First-principles data

Q: What does r2SCAN+rVV10 give for the reaction O-H* + Ru(cymene)(chd) → O-Ru(cymene)(chd·H)* (Ru(cymene)(chd) = (1,3-cyclohexadiene)(p-cymene)ruthenium) at a full inhibitor layer of (dimethylamino)trimethylsilane (bound by SiMe3(NMe2) + H* → SiC3H9* + C2H7N; 2.8 per nm²) on amorphous SiO2 surface with an OH density of 4.1 nm⁻² (cell footprint 1.45 nm²) (remark: a spectator ligand has slipped on or left its metal; one patch of a glass that a learned potential made; the slab has a lower form)?
A: The Bader net atomic charge of the reacting O at the saddle point is -1.45 e, the Bader net atomic charge of the reacting H at the saddle point is 0.27 e, the Bader net atomic charge of the reacting Ru at the saddle point is 0.66 e and the Bader net atomic charge of the reacting C at the saddle point is -0.11 e.

Q: What does LAK on r2SCAN geometries give for a Zn atom (neighbours O at 1.88, 1.93 and 1.95 Å; nearest metal In at 2.73 Å; 1.98 Å from the defect) at an O vacancy (charge +1; the missing O was bonded to 1 In and 3 Zn; nearest metals In at 1.6 Å, Zn at 2.0 Å, Zn at 2.2 Å, Zn at 2.6 Å and Zn at 3.0 Å) in non-crystalline In–Ga–Zn oxide with [In]:[Ga]:[Zn] = 5:1:6 (remark: a learned potential made the glass; this form is never the stable one in HSE06)?
A: The N_s↑ − N_s↓ in the atom's PAW sphere is 0.012 electrons, the n_p↑ − n_p↓ within the atomic PAW sphere is 0.030 electrons and the d-projected spin population within the atomic PAW sphere is 0.021 electrons.

Q: What does r2SCAN meta-GGA give for a free-standing (111) slab, 1.82 nm thick, of IrAl (Pm-3m, no. 221) (21 atomic planes thick, aluminum outermost on each side) (remark: not checked against measurements)?
A: The excess energy with respect to bulk at 0 K with metallic aluminum as the reference for surplus atoms is 0.128 eV per atom and the excess energy per unit nominal surface area at 0 K with metallic aluminum as the reference for surplus atoms is 1.39 J m⁻².

Task: estimate the scalar-relativistic r2SCAN result for an isolated neutral V–Ni atom pair (minimum-energy electronic state among those found).
Answer: highest occupied molecular orbital energy at a separation of 1.1 Å -3.30 eV, highest occupied molecular orbital energy at a separation of 1.2 Å -3.57 eV, highest occupied molecular orbital energy at a separation of 1.3 Å -3.63 eV, highest occupied molecular orbital energy at a separation of 1.4 Å -3.65 eV, highest occupied molecular orbital energy at a separation of 1.5 Å -3.60 eV and highest occupied molecular orbital energy at a separation of 1.6 Å -3.53 eV

Task: estimate the PBEsol + non-self-consistent spin-orbit coupling result for a free-standing (111) slab, 0.9 nm thick, of Pt (platinum) (Fm-3m, no. 225) (4-layer slab at 300 K, current in the [10-1] direction) (remark: not checked against measurements).
Answer: G_ball/W (ΔE_F = -0.2 eV) 19.0 G₀/nm, G_ball/W (ΔE_F = -0.1 eV) 19.1 G₀/nm, G_ball/W (ΔE_F = +0.1 eV) 16.1 G₀/nm and G_ball/W (ΔE_F = +0.2 eV) 15.9 G₀/nm

Task: estimate the r2SCAN meta-GGA result for hydrogen in an interstitial position in fcc iridium (at the lowest point of the migration energy curve) (remark: the same calculation in PBEsol missed its lab check).
Answer: isotropic elastic dipole (positive for lattice expansion) 6.1 eV

Q: What does CCSD(T)//ωB97X-D3(BJ) give for the gas-phase dissociative ionization e⁻ + GaH2Et → GaHEt⁺ + H + 2 e⁻ (remark: not checked against measurements)?
A: The thermochemical threshold at 0 K is 9.78 eV.

Task: estimate the ωB97X-D3(BJ) result for gaseous AlMe2(NEtMe)⁺ (doublet, cation of: (ethylmethylamido)dimethylaluminium).
Answer: E_ZPE 4.925 eV

Q: What does PBEsol ΔSCF on r2SCAN+rVV10 geometries give for a surface Al atom (bonded to 5 O, and to O of the adsorbate; 2.0 Å below the adsorbate-free surface's top heavy atom) beside intact adsorbed HCHO on OH-terminated amorphous Al2O3 (7.2 OH nm⁻²) (adsorbate coverage of 0.90 per nm²) (remark: one small patch, and a learned potential made the glass; the surface is metastable, as it has a lower form; its calibration, in a metal, may not carry over; at best metastable, as a reacted form is lower)?
A: The binding energy E_b of the aluminum 2p3/2 level with respect to the vacuum level of the surface without adsorbates (calibrated to one measured line) is 79.64 eV.

Task: estimate the RPBE ΔSCF on r2SCAN+rVV10 geometries result for an F atom (bonded to Hf, and to Ru of the surface; one of 2 alike) of intact adsorbed HfF4 on Ru(0001)-(2×2) with 0.25 ML of O in hcp sites (adsorbate coverage of 0.99 per nm²) (remark: not checked against measurements).
Answer: F 1s core-level shift (CLS) from F bound to Hf in gas-phase HfF4 after conversion to the vacuum scale by adding the adsorbate-free surface's work function -3.43 eV

Q: What does r2SCAN on an unrelaxed geometry taken from a crystal give for gaseous Ti(C8H11)2Cl2 (C8H11 has SMILES Cc1c[c-](C)cc1C) (from the crystal with space group C2/c, 2 formula units per primitive cell)?
A: The energy of the S = 1 state relative to the S = 0 state is 210 kJ/mol.

Q: What does HSE06 on r2SCAN geometries give for an O atom (bonded to 2 In and 1 Ga; 3.41 Å from the defect) at an O vacancy holding one H (charge +1; as H on metal; the missing O was bonded to 1 In, 1 Ga and 1 Zn; nearest metals Ga at 1.8 Å, Zn at 1.9 Å, In at 2.2 Å, Zn at 3.2 Å and Ga at 3.2 Å) in amorphous InGaZnO4 cooled from the melt at 270 K/ps (remark: such values missed their lab check; a learned potential made the glass)?
A: The NQCC C_Q for ¹⁷O is 5.14 MHz.

Q: What does LAK on r2SCAN geometries give for an O atom (bonded to 1 In and 3 Zn; 3.81 Å from the defect) at an O vacancy holding one H (charge +1; as H on metal; the missing O was bonded to 1 In, 1 Ga and 1 Zn; nearest metals In at 1.8 Å, Zn at 2.5 Å, Ga at 2.6 Å, In at 3.2 Å and Zn at 3.4 Å) in non-crystalline In–Ga–Zn oxide with [In]:[Ga]:[Zn] = 1:1:4 (remark: such values missed their lab check; a learned potential made the glass; the sign means little, as η is near 1)?
A: The NQCC C_Q for ¹⁷O is -2.38 MHz.

Task: estimate the r2SCAN meta-GGA result for an O atom (bonded to 2 In and 2 Zn at 1.98 to 2.17 Å) in non-crystalline In–Ga–Zn oxide with [In]:[Ga]:[Zn] = 3:1:2 (pristine, quenched model 3) (remark: such values missed their lab check; a learned potential made the glass).
Answer: NQCC C_Q for ¹⁷O -2.80 MHz and EFG tensor asymmetry 0.38

Q: What does ωB97X-D3(BJ) give for the transition state for WCl5 + SiH(OSiH3)3 → W(Si(OSiH3)3)Cl4 + HCl in the gas phase (doublet path; second reactant: a molecular model of a hydride; surface modeled: silica) (remark: another of the model's groups binds in the highest saddle, which may lie too low)?
A: The H-Cl distance (forming bond) is 1.36 Å and the Mayer bond order of the incipient H···Cl bond is 0.70.

Q: What does HSE06 on r2SCAN geometries give for 3.0×10²¹ cm⁻³ As-doped SiC (polytype 4H, P63mc, Si-site dopant fraction 6.25%) (ordered neutral k-site dopants, 4 C neighbors, undoped-host lattice (r2SCAN), site sym. 3m, w/o SOC) (remark: not checked against measurements; another form is close in energy, and other methods may prefer it)?
A: The ΔE of the lowest split CBM level (doped minus undoped) is -0.219 eV, the unfolding weight of the lowest-energy CBM sublevel is 80 %, the ΔE of the second-lowest split CBM level (doped minus undoped) is 0.007 eV and the spectral weight of the first excited sublevel of the split conduction band minimum (CBM) is 15 %.

Task: estimate the DFT-LDA result for layered hexagonal (held flat) GaN with Sc on 50% of the cation sites (clamped to the wurtzite phase's (0001) plane at +1% biaxial strain, one quasi-random Ga24Sc24N48 cell) (remark: the same calculation in HSE06 missed its lab check).
Answer: theoretical E_gap (counting any defect levels) 1.27 eV

Q: What does DD-RSH-CAM give for a niobium substitutional in c-elemental silicon (remark: less sure for a partly filled d or f shell)?
A: The trap level E_t − E_v (+1/0) is 0.32 eV, the trap depth E_c − E_t (+1/0) is 0.76 eV, the trap level E_t − E_v (0/-1) is 0.68 eV and the trap depth E_c − E_t (0/-1) is 0.41 eV.
Experiment gives Si (Fd-3m) a defect level below the conduction band of 0.62 eV (for Nb, donor, Nb implanted, junction space-charge techniques) and a defect level below the conduction band of 0.28 eV (for Nb, acceptor, Nb implanted, junction space-charge techniques).

Task: estimate the r2SCAN+rVV10 result for P42/nmc tetragonal ZrO2 containing 12.5% tellurium on the metal sites (zero pressure, one Zr28Te4O64 SQS).
Answer: average effective coordination number of Te 4.1, average bond length of Te 2.031 Å, average effective coordination number of Zr 6.4, average bond length of Zr 2.147 Å, average effective coordination number of O 3.1 and average bond length of O 2.136 Å

Task: estimate the ωB97M-V/SMD//B3LYP-D4 with no outer waters result for aqueous [Ge(H3SiO4)(OH)3] (tetrahedral, singlet, ligand bound by 1 O, protonated at O ×3; ligand, in any protonation state: silicate).
Answer: q_IAO(Ge) 1.82 e, partial charge of the coordinated H3SiO4 group in the intrinsic atomic orbital basis -0.49 e, average net charge per OH⁻ ligand from IAO population analysis -0.44 e and max q_IAO(H) 0.428 e

Q: What does binary-encounter-Bethe (BEB) theory on Hartree-Fock orbitals with an ωB97M-V threshold give for gaseous Hf(NMe2)3 (name: tris(dimethylamido)hafnium) (remark: not checked against measurements; Hartree-Fock's electronic state may differ from DFT's)?
A: The total electron-impact ionization cross section at 8 eV is 0.979 Å², the total electron-impact ionization cross section at 10 eV is 1.86 Å², the total electron-impact ionization cross section at 12 eV is 3.15 Å², the total electron-impact ionization cross section at 15 eV is 5.56 Å², the total electron-impact ionization cross section at 20 eV is 11.2 Å² and the total electron-impact ionization cross section at 30 eV is 19.6 Å².

Q: What does rev-vdW-DF2 give for an antiparallel bilayer of MoSe2 on WSe2 in AbA CbC stacking (sites lettered from the bottom, anions in capitals, strained to a common lattice, in an applied vertical field D/ε0, positive upward, atoms held fixed) (remark: not checked against measurements)?
A: The energy relative to AbA BaB stacking at 2 V/nm is 24.93 meV per unit cell.

Task: estimate the r2SCAN on r2SCAN+rVV10 geometries result for a freestanding (110)-oriented tetragonal Hf0.5Zr0.5O2 (P42/nmc) thin film with a thickness of 6 cation layers (orientation given in the axes of a 3.6 × 3.6 × 5.2 Å cell, Hf planes alternating with Zr planes, 4 H2O per surface, in-plane cell area 26 Å²) (remark: the same calculation in r2SCAN+rVV10 missed its lab check).
Answer: specific surface energy (mean of both faces, relative to the crystal and free H2O at 0 K) -1.07 J m⁻² and ΔE per adsorbed H2O with respect to the clean film (negative when adsorption is favored) -1.224 eV

Task: estimate the r2SCAN-D4//ωB97X-D3(BJ) result for gaseous SiH2(NMe2) (name: (dimethylamido)dihydridosilicon) (remark: not checked against measurements).
Answer: vertical ionisation energy (VIE) 7.06 eV, AIE 6.42 eV, vertical electron affinity EA_v 0.24 eV, adiabatic electron affinity EA_ad 0.96 eV and vertical detachment energy (VDE) of the anion 1.75 eV

Task: estimate the r2SCAN meta-GGA result for the Σ9 (111)/(-1-15)[1-10] asymmetric tilt grain boundary in rock-salt TiC (remark: not checked against measurements).
Answer: work of separation W_sep to relaxed, clean crystal surfaces 6.77 J m⁻² and W_sep (perfect crystal, cleaved on the boundary planes) 8.97 J m⁻²

Task: estimate the HSE06 hybrid DFT result for Co on Pt's site in free-standing monolayer 1T-PtS2 (remark: such values missed their lab check).
Answer: trap level E_t − E_v (0/-1) 1.22 eV, trap depth E_c − E_t (0/-1) 1.47 eV and vacuum-referenced (0/-1) charge transition level -5.80 eV

Task: estimate the ωB97M-V without VV10//ωB97X-D3(BJ) result for gaseous Ru(CO)3(tBu-dad) (name: tricarbonyl(1,4-di-tert-butyl-1,4-diazabutadiene)ruthenium) (remark: not checked against measurements).
Answer: average static electronic dipole polarizability 34.9 Å³

Task: estimate the rev-vdW-DF2 result for atomic C adsorbed on Al-terminated θ-CuAl2(001) (remark: this method missed its lab check).
Answer: formation energy relative to CH4(g) and H2(g) 1.94 eV

Q: What does a collision-limit estimate on CCSD(T)//PBE0-D3(BJ) give for the gas-phase reaction W(CO)5(SMe2) → W(CO)5 + Me2S (remark: not checked against measurements)?
A: The log10 of an upper bound on the high-pressure rate constant in s⁻¹ at 200 °C is 1.1, the log10 of an upper bound on the high-pressure rate constant in s⁻¹ at 300 °C is 4.1 and the log10 of an upper bound on the high-pressure rate constant in s⁻¹ at 400 °C is 6.3.

Q: What does rev-vdW-DF2 give for the surface step MoO(acac)* → MoO* + acac* on the Mo(110) surface (acac: acetylacetonate) (remark: this method missed its lab check; the barrier may be far too high, as the path may not begin at the reactant's lowest pose)?
A: The forward activation barrier from the adsorbed reactant is 0.98 eV.

Task: estimate the a collision-limit estimate on r2SCAN-D4//PBE0-D3(BJ) result for the gas-phase reaction GeMe3(SMe) → GeMe3 + SMe (remark: not checked against measurements).
Answer: log10 of an upper bound on the high-pressure rate constant in s⁻¹ at 200 °C -16.2, log10 of an upper bound on the high-pressure rate constant in s⁻¹ at 300 °C -10.1 and log10 of an upper bound on the high-pressure rate constant in s⁻¹ at 400 °C -5.9

Task: estimate the PBEsol + Boltzmann transport result for NiB (nickel monoboride) (Cmcm, no. 63) (remark: the same calculation in r2SCAN missed its lab check).
Answer: ρ_a(673 K), phonon-limited 33.3 micro-ohm cm, b-axis phonon-limited resistivity at 673 K 26.4 micro-ohm cm, ρ_ph along the c axis at 673 K 22.1 micro-ohm cm and average electrical resistivity over crystal directions at 673 K, phonon scattering only 26.5 micro-ohm cm